DFT results

| crystal | case | theory | remark | log10 of the uptake rate ratio, W₂N(001) versus SiO₂, 150 °C |
|---|---|---|---|---|
| bare tetragonal W2N(001), of the β-Mo2N type versus amorphous SiO2 with 4.1 OH per nm² | initial uptake of tricarbonyl(trimethylenemethane)ruthenium with no inhibitor, partial pressure of the precursor: 10 Pa | transition-state theory on rev-vdW-DF2//r2SCAN+rVV10 (no better than guessing on published processes) | this method missed its lab check on sticking probabilities; first steps on ideal surfaces, not a film's selectivity; one patch of a glass that a learned potential made; the reference surface relaxed to a lower form; the slab has a lower form; this approach missed its lab check on selectivity; uptake on W2N(001) may be too high | 8.7 |